compound	space group	system	method	remark	result
MgLaPd2Al	I-4m2	-	MACE-MPA-0 (machine-learned potential)	without LO-TO splitting	top optical phonon 273 cm⁻¹
Ti5WSb2	P-4m2	-	DFT (PBEsol)	-	lowest optical phonon at the zone centre (negative if imaginary) 80.52 cm⁻¹
half-Heusler ErPtBi	-	under biaxial strain of -2% in the (001) plane	HSEsol	-	density of states within about 0.2 eV of the Fermi level 0.025 states/eV per atom; spin polarisation near the Fermi level -9.24 %; largest spin moment on one atom 3.019 μB
chalcopyrite CuAlS2	I-42d	+3% biaxial strain in the (110) plane	hybrid DFT (HSE06)	-	lowest optical phonon at the zone centre (negative if imaginary) 73.15 cm⁻¹
CsRbCa2Sb2	P4mm	-	DFT (PBEsol)	-	shear modulus (Hill average) 9.32 GPa; Young's modulus (Hill average) 23.99 GPa; elastic constant C11 38.04 GPa; elastic constant C12 5.60 GPa; elastic constant C13 13.15 GPa
Ti2ZnGe	I4/mmm	-	rev-vdW-DF2	-	volume 15.2 Å³ per atom
Fe7Al2	P-3m1	under biaxial strain of +1.2% in the (0001) plane	HSE12s	-	net moment 2.37 μB per atom
LiAgGa2Se3Te	P1	-	DFT (PBEsol)	doubtful	static permittivity 10.8
Cu2MnSiSe4	I-42m	+1.6% equibiaxial strain in (001), other strain components zero	hybrid DFT (HSE06)	-	largest spin moment on one atom 4.598 μB; energy relative to the unstrained cell 4.923 meV/atom; mean in-plane stress, positive in tension 2.133 GPa
KLaS2	R-3m	+3% uniaxial strain along [1-100], other dimensions held	DFT (r2SCAN)	-	static permittivity 12.8
K2Li2PtO4	C2/m	+0.5% uniaxial deformation along [001]	DFT (PBEsol)	without LO-TO splitting	top optical phonon 701 cm⁻¹
ZrSSe	P21/m	-	rVV10	-	volume 24.7 Å³ per atom
HgTlAlSeTe3	P1	-	PET-OMAD-S (machine-learned potential)	-	volume 31.5 Å³ per atom
Al3GaC2O2	Fmm2	-	hybrid DFT (HSE06)	-	calculated smallest direct gap 2.295 eV
TiHg	P4/nmm	-	rMS-RPBEl	doubtful	density of states within about 0.2 eV of the Fermi level 0.940 states/eV per atom; mean Fermi velocity 2.997 10⁵ m/s
TaSiC2	P63mc	-	DFT (r2SCAN)	-	elastic constant C33 355.5 GPa; elastic constant C44 81.76 GPa; Poisson's ratio (Hill average) 0.271; longitudinal speed of sound in a polycrystal 6.774 km/s; transverse speed of sound in a polycrystal 3.799 km/s; elastic Debye temperature 545.1 K
CGe2Pb2Si3	C2	-	HLE17	-	density of states within about 0.4 eV of the Fermi level 0.080 states/eV per atom
Ti4N	Pm-3m	-	HISS	-	density of states within about 0.4 eV of the Fermi level 0.675 states/eV per atom
Ta2Mo4CrWN4	I4mm	-	DFT (PBEsol)	-	density of states within about 0.4 eV of the Fermi level 0.393 states/eV per atom; spin polarisation near the Fermi level 22.57 %; shear modulus (Hill average) 162.7 GPa; Young's modulus (Hill average) 416.1 GPa; highest zone-centre vibration of the computed cell 631.6 cm⁻¹; largest spin moment on one atom 2.099 μB
PtCoSi	P4/nmm	-	DFT (PBEsol)	-	calculated band gap 0.00 eV
PtPd3	Pmm2	-	DFT (r2SCAN)	-	electron-phonon coupling constant λ 0.680; electrons' mean free path at 300 K 3.091 nm
AgIn2S3I	Cm	-	hybrid DFT (HSE06)	-	lowest optical phonon at the zone centre (negative if imaginary) 23.13 cm⁻¹
V2MnIr2Ru	I4mm	-	HISS	-	density of states within about 0.4 eV of the Fermi level 0.318 states/eV per atom; spin polarisation near the Fermi level 93.14 %; largest spin moment on one atom 4.320 μB
Ba2AgP	R-3m	-	DFT (PBEsol)	doubtful	static permittivity 18.3